We ran transition-state theory on r2SCAN+rVV10 with RPBE's prefactor on a single Cu adatom at a B step (with a triangular microfacet) of fcc Co(111) (remark: this method missed its lab check on barriers) and found that its rate per path of descending the step by a hop (25 °C) is 3100 s⁻¹, its rate per path of descending the step by a hop (100 °C) is 170000 s⁻¹, its rate per path of descending the step by a hop (250 °C) is 1.8e+07 s⁻¹ and its rate per path of descending the step by a hop (400 °C) is 2.3e+08 s⁻¹.

We ran transition-state theory on r2SCAN+rVV10 with PBEsol's prefactor on a lone rhodium adatom at a B step on Rh(111) whose edge has germanium in every second site (remark: this method missed its lab check on barriers; the adatom is metastable, as it's lower once it enters or rearranges the surface; the slab's magnetism may be an artefact; the added element's arrangement is assumed) and found that its rate per path of descending the step by a hop (25 °C) is 1800 s⁻¹, its rate per path of descending the step by a hop (100 °C) is 120000 s⁻¹, its rate per path of descending the step by a hop (250 °C) is 1.4e+07 s⁻¹ and its rate per path of descending the step by a hop (400 °C) is 2e+08 s⁻¹.

We ran transition-state theory on r2SCAN+rVV10 on a lone Cu adatom at a step of Mo(110) whose edge runs along a close-packed row (remark: this method missed its lab check on barriers; the slab's magnetism may be an artefact) and found that its rate per path of descending the step by a hop (25 °C) is 420 s⁻¹, its rate per path of descending the step by a hop (100 °C) is 34000 s⁻¹, its rate per path of descending the step by a hop (250 °C) is 5.1e+06 s⁻¹ and its rate per path of descending the step by a hop (400 °C) is 8.2e+07 s⁻¹.

When the Ir monomer at an A step (square microfacet) on Cu(111) is calculated with transition-state theory on PBEsol with r2SCAN+rVV10's prefactor (remark: the same calculation in r2SCAN+rVV10 missed its lab check on barriers; the adatom is metastable, as it's lower once it enters or rearranges the surface), the rate per path of descending the step by a hop (25 °C) is 5.9e-13 s⁻¹, the rate per path of descending the step by a hop (100 °C) is 5.4e-08 s⁻¹, the rate per path of descending the step by a hop (250 °C) is 0.024 s⁻¹ and the rate per path of descending the step by a hop (400 °C) is 33 s⁻¹.